ordered CuI0.5Cl0.5 [P-4m2, no. 115]
functional: DFT (PBEsol)
remark: doubtful: the cell and its end members may not have kept one structure
mixing enthalpy with respect to F-43m CuI and F-43m CuCl: 26.77 meV atom⁻¹